Computed values

- amorphous indium-zinc oxide (1:3 In:Zn), O atom (bonded to 1 In and 3 Zn at 1.97 to 2.16 Å) (the higher in coupling of 2 such), quenched structure 3, no defects: HSE06 on r2SCAN geometries (remark: such values missed their lab check; a learned potential made the glass) quadrupole coupling C_Q of ¹⁷O -1.31 MHz
- amorphous InGaZnO4 (cooled at 270 K/ps), O atom (bonded to 2 In and 1 Ga; to 2 In, 1 Ga and 1 Zn without the defect; 3.18 Å from the defect) at an O vacancy (charge +2; the missing O was bonded to 3 In and 1 Ga; nearest metals In at 2.0 Å, In at 2.2 Å, Ga at 2.8 Å, In at 2.8 Å and In at 3.5 Å): LAK on r2SCAN geometries (remark: such values missed their lab check; a learned potential made the glass; the structure isn't a minimum in HSE06; includes a lasting rearrangement of the glass) quadrupole coupling C_Q of ¹⁷O 5.17 MHz
- ferroelectric orthorhombic hafnium oxide, Ti_Hf, M_tot = 2 μ_B at q = +2, M_tot = 1 μ_B at q = +1: HSE (remark: the same atoms are lower as another defect; such energies were too low in their lab check) vertical emission energy if radiative (electron capture at charge +2) 4.35 eV, vertical photoionization energy (hole release from charge +2) 1.73 eV
- gas-phase dissociation ZrCl4(NHMe2) → ZrCl3(NHMe2) + Cl: r2SCAN-D4//ωB97X-D3(BJ) (remark: not checked against measurements) bond dissociation energy at 0 K 4.76 eV